{"formula": "KLiTlSb", "sg": "R3m", "xc": "HSE06", "theoretical smallest valence-to-conduction band gap at the same k-point [eV]": 1.334}
{"formula": "cristobalite-type BAsO₄", "case": "-1.2% biaxial strain in the (110) plane", "xc": "r2SCAN", "theoretical smallest valence-to-conduction band gap at the same k-point [eV]": 5.828}